First-principles data

HSE06-D3(BJ)//r2SCAN+rVV10 run on α-AlF3(01-12) at its sixfold site, reaction Al* + 3 F* + PEt3(g) → Al vacancy + AlF3(PEt3)(g) at a top Al atom (originally bonded to 6 F), 1.92 nm² cell (remark: not checked against measurements) finished: overall reaction energy per removed atom = 3.52 eV